Calculated properties

We ran r²SCAN on a neutral Rh vacancy (site 2 of 2) in NbFeRh6 (space group P4/mmm) (32-atom cell) and found that its mean outward shift of the defect site's first shell of neighbours is -0.026 Å and its largest shift of a host atom is 0.051 Å.
We ran SevenNet-0 (machine-learned potential) on MgCu2Zn4 (space group R-3m) (remark: without LO-TO splitting) and found that its highest zone-center phonon frequency is 269 cm-1.
When Sn at the Si position in Ti2SiGe3 (space group C222) (1 of 6 replaced) is calculated with r2SCAN+SOC, the density of states within about 0.4 eV of the Fermi level is 0.370 states/eV per atom.
When La2YSb2 (space group P4/mbm) is calculated with PBEsol, the lowest optical phonon at the zone centre (negative if imaginary) is 61.97 cm⁻¹.
When CdAl4As2P2S (space group Pm) is calculated with HSE06 (remark: doubtful: it includes the strain energy of another functional's geometry), the energy of mixing from CdAl4P4S and CdAl4As4S in the R3m structure is 4.726 meV/atom.
When Ga at the Ge position in La5Rh2Ge (space group Fmmm) (1 of 4 replaced) is calculated with r²SCAN, the lattice constant a is 11.34 Å, the lattice constant b is 11.36 Å, the lattice constant c is 13.64 Å, the mean distance from the doped site to its 10 nearest neighbours is 3.376 Å and the change in volume per atom is 0.329 %.
When B at the C position (site 1 of 4) in disilicon carbide (space group Cm) (1 of 12 replaced) is calculated with GFN1-xTB (tight binding), the density of states within about 0.4 eV of the Fermi level is 0.112 states/eV per atom.
We ran r²SCAN on the (11-20) Ta2Nb2CN surface (space group P3m1) (7.8 Å thick film) and found that its work function is 3.49 eV.
We ran MACE-MPA-0 (machine-learned potential) on B20 RuGe (space group P213) and found that its volume is 14.6 Å³/atom.
We ran rev-vdW-DF2+U on Br at the Cl position in VH4O2Cl2 (space group C2/m) (1 of 10 replaced) (remark: not the ground state) and found that its net spin moment of the cell is 15 μB and its largest spin moment on one atom is 2.717 μB.
When PbO2 (space group Pnma) is calculated with vdW-DF-cx (remark: doubtful: the average over energy may be far from the value at the Fermi level itself, and can even change the other way), the density of states within about 0.4 eV of the Fermi level is 0.574 states/eV per atom.
We ran HSE03 on the (100) surface of CrP2 (space group C2/m) (10.6 Å film) and found that its work function is 4.66 eV.
We ran HSE06 on Pt2Ni2Cu2Al9 (space group P3m1) and found that its density of states within about 0.4 eV of the Fermi level is 0.160 states/eV per atom.
When Cd at the Zn position in AgZnGa (space group I4mm) (1 of 9 replaced) is calculated with PBEsol, the density of states within about 0.4 eV of the Fermi level is 0.236 states/eV per atom.
We ran HSE06+D3 on a 2D sheet of MgPSe3 (space group R-3) (3-layer) and found that its theoretical smallest direct gap is 3.058 eV and its hole mass (harmonic mean over directions) is 0.542 m_e.
When LaScRu2O6 (space group R3) is calculated with OFR2, the net magnetic moment is 0.20 μB/atom.
When IrRh4Al5 (space group P4/mmm) is calculated with r²SCAN, the lattice constant a is 2.979 Å and the lattice constant c is 14.91 Å.
We ran HISS on Ca2Au3InGa4 (space group P-4m2) and found that its density of states within about 0.4 eV of the Fermi level is 0.348 states/eV per atom.
When Ti at the Y position in 3R delafossite YCuO2 (1 of 7 replaced) is calculated with r²SCAN (remark: doubtful: the run may have ended in a false, metastable or unconverged electronic or spin state), the largest spin moment on one atom is 0.738 μB.
We ran r²SCAN on the (10-10) MgPb3S4 surface (space group R-3m) (5.8 Å thick film) and found that its ionization energy is 4.86 eV.
When a neutral Se-site vacancy (4-fold site) in KCu3Se2 (space group C2/m) (36 atoms per supercell) is calculated with revPBE0, the theoretical widest gap near the Fermi level is 2.238 eV and the theoretical gap between filled and empty levels is 2.238 eV.
When As at the Si position in Fe5Si (space group P4/mmm) (1 of 4 replaced) is calculated with r²SCAN (remark: doubtful: it includes the strain energy of another functional's geometry), the substitution energy is 1.14 eV.
We ran HSE06 on KRhF6 (space group R-3) and found that its net magnetic moment is 0.25 μB/atom.
We ran PBEsol on a neutral Al-site vacancy in LaScAl2 (space group Fm-3m) (64 atoms per supercell, pure elements as reference) and found that its formation energy is 1.33 eV.
When HfB2 (space group P-3m1) is calculated with r²SCAN, the density of states within about 0.4 eV of the Fermi level is 0.086 states/eV per atom.
We ran LDA on P substituting for As in Sb4AsTe7 (space group P-3m1) (1 in 4) (remark: doubtful: it includes the strain energy of another functional's geometry) and found that its substitution energy is 0.47 eV.
When Ge at the Se position (site 1 of 4) in 4Ha-tantalum diselenide (1 of 24 replaced) is calculated with PET-MAD-S 1.6 (machine-learned potential) (remark: doubtful: it includes the strain energy of another functional's geometry), the substitution energy is 2.74 eV.
When Sn6Te5 (space group C2/m) is calculated with PET-OMAD-S (machine-learned potential), the bulk modulus is 22 GPa.
We ran r²SCAN on a thin film exposing the (100) face of LaAgAsF (thickness t ≈ 8 Å (ordered-cell indices), Cl substitution at the outermost F sites) and found that its ionization energy is 4.16 eV.
We ran mBEEF on the (101) surface of Zr8Au (space group I4/mmm) (11.6 Å film) and found that its work function is 3.45 eV.
We ran HSE06 on the (110) MgYPd2 surface (space group P4/mmm) (9.5 Å thick film) and found that its work function is 3.54 eV.
We ran PBEsol on a (100) film of BaCdBiF (about 9 Å thick (on the ordered crystal's own axes)) and found that its ionization energy is 2.95 eV.